transition-state theory on optB88-vdW//r2SCAN+rVV10 run on hydroxylated m-ZrO2(-111) with 4.5 bridging OH/nm², reaction O-H* + MoCp2H2 → O-MoH(C5H5)2* + H2 (MoCp2H2 = bis(cyclopentadienyl)dihydridomolybdenum), supercell area 1.33 nm², p_gas = 10 Pa (remark: r2SCAN+rVV10 missed its lab check on sticking probabilities; includes a rearrangement of the surface; with estimated vibrations) finished: log10 of the rate constant of the reaction from the adsorbed state in s⁻¹ (250 °C) = -4.7
transition-state theory on HSE06-D3(BJ)//r2SCAN+rVV10 run on amorphous HfO2 with 6.7 OH/nm², reaction [C6H6N]* + MoCl5 → Cl* + [C6H6N]MoCl4 at a full inhibitor layer of aniline (bound by aniline + OH* → C6H6N* + H2O; 4.2 per nm²), less one molecule per cell,, supercell area 1.19 nm², p_gas = 10 Pa (remark: not checked against measurements; one patch of a glass that a learned potential made; with estimated vibrations) finished: log10 of the rate constant of the reaction from the adsorbed state in s⁻¹ (400 °C) = 7.1
transition-state theory on HSE06-D3(BJ)//r2SCAN+rVV10 run on amorphous SiO2 with 4.1 OH per nm², carrying the product of O-H* + RuCp2 → O-Ru(C5H5)* + CpH, reaction Ru(C5H5)* + H2 → RuH(C5H5)* + H* (with that H on an atom that held the fragment), supercell area 1.45 nm², p_gas = 10 Pa (remark: not checked against measurements; one patch of a glass that a learned potential made; the precursor's own reaction is doubtful; the slab has a lower form) finished: log10 of the rate constant of the reaction from the adsorbed state in s⁻¹ (250 °C) = 4.9
transition-state theory on rev-vdW-DF2//r2SCAN+rVV10 run on clean Ru(0001), reaction [C4H9S]* + Hf(NMe2)4 → NMe2* + [C4H9S]Hf(NMe2)3 (Hf(NMe2)4 = tetrakis(dimethylamido)hafnium) at a full inhibitor layer of butanethiol (bound by BuSH → C4H9S* + ½ H2; 5.7 per nm²), less one molecule per cell,, supercell area 1.57 nm², p_gas = 10 Pa (remark: not checked against measurements; from a constrained structure, not a true saddle; with estimated vibrations) finished: log10 of the rate constant of the reaction from the adsorbed state in s⁻¹ (250 °C) = -38.1